Simulation summary

We ran optB88-vdW//rev-vdW-DF2 on CH₂CCC* → CH₂C* + C2* on Co/Si-terminated CoSi(100) (remark: the same calculation in rev-vdW-DF2 missed its lab check) and found that its forward activation barrier from the adsorbed reactant is 1.23 eV.
When BOC(CF₃)(CHC(CF₃)(O))* → hfac* + B* on the Rh(211) surface (hfac: hexafluoroacetylacetonate) is calculated with optB88-vdW//rev-vdW-DF2 (remark: the same calculation in rev-vdW-DF2 missed its lab check; the barrier may be too low, as DFT didn't follow the whole path), the forward activation barrier from the adsorbed reactant is 1.45 eV.
When the elementary step Si₂H₆* → SiH₃SiH₂* + H* on Si-covered Ru(0001) with 11.8 preadsorbed Si atoms per nm² (1.02 nm² cell) is calculated with r²SCAN+rVV10//rev-vdW-DF2 (remark: the same calculation in rev-vdW-DF2 missed its lab check on clean surfaces' barriers; the layer has a lower arrangement that the search missed), the forward activation barrier from the adsorbed reactant is 0.10 eV and the ETS − E(gas-phase reactant) is -0.29 eV.
We ran r²SCAN+rVV10//rev-vdW-DF2 on the decomposition of adsorbed Ta(NH₂)Br₃ to adsorbed Ta(NH)Br₃ and adsorbed H on the nitrogen-terminated (101̄1) face of ε-TaN (remark: the same calculation in rev-vdW-DF2 missed its lab check) and found that its forward activation barrier from the adsorbed reactant is 1.09 eV.
We ran RPBE//rev-vdW-DF2 on the reaction Ir(CH2CHCHCH2)(Cp)* → Ir(cyclo[CCHCHCHCH])(CH2CHCHCH2)* + H* on Ir(111) (remark: the reactant is unbound in this method, so this means little) and found that its forward activation barrier from the adsorbed reactant is 0.64 eV.
We ran RPBE//rev-vdW-DF2 on CHNH₂(ads) → CHNH(ads) + H(ads) on hexagonal MoSi₂(101̄1) (Si termination) and found that its forward activation barrier from the adsorbed reactant is 1.08 eV.
We ran RPBE//rev-vdW-DF2 on the reaction (Cp)* → CHCHCHCHCH* on Al/Rh-terminated RhAl(110) and found that its forward activation barrier from the adsorbed reactant is 1.75 eV.
When C₂H₅* → CH₃CH* + H* on Mo(111) is calculated with rev-vdW-DF2 (remark: this method missed its lab check), the forward activation barrier from the adsorbed reactant is 0.71 eV.
When (CH₃)₃CNH ligand loss from Mo((CH₃)₃CNH)(NH₃)* to give Mo(NH₃)* and (CH₃)₃CNH* on the Mo/N-terminated β-Mo₂N(001) surface is calculated with RPBE//rev-vdW-DF2, the forward activation barrier from the adsorbed reactant is 0.74 eV.
When breakdown of CHCHCHCCO already adsorbed on copper (111) into CHCHCH* and CCO* is calculated with RPBE//rev-vdW-DF2, the forward activation barrier from the adsorbed reactant is 0.80 eV.
We ran rev-vdW-DF2 on bond cleavage in adsorbed SiHN(C(CH₃)(NCH(CH₃)₂))(CH(CH₃)₂) yielding the adsorbates iPr-amd and SiH on silicon-terminated NiSi₂(111) (iPr-amd: N,N'-diisopropylacetamidinate) (remark: this method missed its lab check; the saddle has no imaginary mode on a rigid slab; the saddle is mainly another motion than the bond's breaking) and found that its forward activation barrier from the adsorbed reactant is 0.73 eV.
When TiBr₃* → TiBr₂* + Br* on Si-terminated TiSi(210) (b < c < a) is calculated with rev-vdW-DF2 (remark: this method missed its lab check), the forward activation barrier from the adsorbed reactant is 0.48 eV.